Calculations on Zr substituting for Ti in ScTiN2 [Pmmn] (1 in 8) with PBE yield a substitution energy of -0.01 eV.
Calculations on a S_{C} center in Hf4CN3 [Pm-3m] (on 1 of 4 sublattice sites) with r²SCAN yield a substitution energy of 1.62 eV.
Calculations on a Cl_{O} center in TiO2-II [Pbcn] (on 1 of 16 sublattice sites) with r2SCAN+rVV10 (remark: doubtful: it includes the strain energy of another functional's geometry) yield a substitution energy of 3.97 eV.
Calculations on an In_{Ge} center in GeSi7 [Amm2] (on 1 of 4 sublattice sites) with r²SCAN (remark: doubtful) yield a substitution energy of 1.27 eV.
Calculations on a N_{C} center in C [Fmmm] (on 1 of 64 sublattice sites) with LDA (remark: doubtful: it includes the strain energy of another functional's geometry) yield a substitution energy of -0.09 eV.
With r²SCAN, we obtain for a Ta_{Hf} center (site 1 of 2) in Hf4WC5 [R-3m] (on 1 of 12 sublattice sites) (remark: doubtful: it includes the strain energy of another functional's geometry) a substitution energy of 0.75 eV.
With PBEsol, we obtain for a Sn_{P} center in Li2GaPTe [P4/mmm] (on 1 of 5 sublattice sites) (remark: doubtful) a substitution energy of 1.20 eV.
Calculations on a Cd_{Ga} center in InGa3As4 [P-43m] (on 1 of 12 sublattice sites) with PBEsol (remark: doubtful) yield a substitution energy of 0.87 eV.
With SevenNet-0 (machine-learned potential), we obtain for P substituting for N (next to 6 Nb) in TaNb2N3 [P-6m2] (1 in 12) a substitution energy of 2.63 eV.
Calculations on In substituting for Sn in Nb6SnPb [Pm-3] (1 in 4) with PBEsol yield a substitution energy of 0.92 eV.
With PBE, we obtain for a Zr_{Hf} center (site 2 of 3) in Hf5TiN6 [P-3m1] (on 1 of 20 sublattice sites) (remark: doubtful) a substitution energy of -0.12 eV.
With rev-vdW-DF2, we obtain for a Bi_{Sn} center (next to 6 Au) in AuCuSn2 [P-6m2] (on 1 of 16 sublattice sites) (remark: doubtful: it includes the strain energy of another functional's geometry) a substitution energy of 0.38 eV.